| formula | symmetry | case | functional | surface formation energy [J/m^2] |
|---|---|---|---|---|
| cubic BaRh₂ | P4₃32 | (110)-oriented surface | DFT-r2SCAN | 1.03 |
| monoclinic Rb₂Cd₂O₃ | P2₁/c | (101̄)-oriented surface | r2SCAN+rVV10 | 0.60 |
| rhombohedral Na₂Pd₃Ge | R3̄m | (101̄1)-oriented surface | r2SCAN+rVV10 | 1.08 |
| Hf2Te | P4/nmm | (001) surface | DFT-r2SCAN | 0.07 |
| hexagonal YTc₂ | P6₃/mmc | (0001)-oriented surface | DFT-PBE | 1.76 |
| rhombohedral Pb₂BiTe₄ | R3̄m | (101̄7)-oriented surface | DFT-r2SCAN | 0.18 |
| cubic Ba₃GeO | Pm3̄m | (110)-oriented surface, alternative slab cut | DFT-PBE | 0.69 |
| tetragonal BaY₂PtO₅ | P4/mbm | (201)-oriented surface | DFT-r2SCAN | 1.49 |
| tetragonal ReIr₂ | I4/mmm | (103)-oriented surface | DFT-PBE | 2.57 |
| hexagonal BaAuBi | P6₃/mmc | (0001)-oriented surface | r2SCAN+rVV10 | 0.84 |
| half-Heusler LuPdSb | - | (110)-oriented surface | r2SCAN+rVV10 | 1.51 |
| BiAs | R3m | (01-15) surface | r2SCAN+rVV10 | 0.51 |